Calculated properties

crystal & symmetry & case & theory & remark & defect formation energy [eV] \\
\hline
Al1 Ga3 In4 P8 & Pm, no. 6 & $\mathrm{Ga_{P}}$[0] (site 6 of 8), vs. pure elements, 32 atoms/cell & HSE06 & doubtful: it includes the strain energy of another functional's geometry & 3.24 \\